First-principles data

V_O–F complex near the a-La2O3/a-SiO2 interface, 1.8 Å from interface 1 on the amorphous La2O3 side by r²SCAN (remark: one site in one model; the defect moves or rebonds away from this site; a lower structure may be missing; includes a wider rearrangement of the stack; an unsure charge correction; not checked against measurements) → binding energy (positive if bound) relative to interstitial F 5.2 Å into the amorphous La2O3, Fermi level at the VBM of amorphous La2O3 1.48 eV